| compound | symmetry | system | method | computed direct band gap [eV] | observed |
|---|---|---|---|---|---|
| PbTiO3 | Amm2 | - | PBE0 | 4.311 | - |
| wurtzite AlN | - | ε_[11-20] = +3.6%, uniaxial | GW (G0W0 from PBE) | 5.191 | unstrained AlN (2H, P63mc): band gap = 6.2 eV (direct) |
| GeSiO4 | C2 | ε_[100] = -1.5%, uniaxial | DFT (PBEsol) | 4.336 | - |
| GaAl2As3 | P3m1 | - | DFT (PBEsol) | 1.054 | - |